Simulation summary

Q: What does r2SCAN give for an O atom (bonded to 2 In and 1 Zn; 3.87 Å from the defect) at an O vacancy (charge 0; the missing O was bonded to 2 Ga and 1 Zn; nearest metals Ga at 1.6 Å, Zn at 1.6 Å, Ga at 1.7 Å, Zn at 3.1 Å and In at 3.3 Å) in InGaZnO₄ (amorphous) (remark: not checked against measurements; a learned potential made the glass; with the core hole its sign may differ)?
A: The initial-state O 1s core-level shift (CLS) from the mean O binding energy in the defect-free film is -0.29 eV and the change in the atom's initial-state O 1s binding energy on introducing the defect is -0.07 eV.